DFT results

DFT-PBE gives KNaCo4Se4 (C2/m) (-0.75% biaxial strain in the (001) plane) an electronic DOS in a window of about ±0.2 eV centered on the Fermi energy of 0.793 states/eV per atom, an electron spin polarization in an energy window around EF of 29.22 %, a maximum local spin moment of 0.926 μ_B, a strain-induced change in total energy of 0.663 meV atom⁻¹ and an average in-plane normal stress (+ tensile, − compressive) of -0.633 GPa.
PBEsol+SOC gives W2Ag (P-3m1, #164) an electronic DOS in a window of about ±0.2 eV centered on the Fermi energy of 0.714 states/eV per atom and an average electron speed at the Fermi level of 4.135 10⁵ m/s.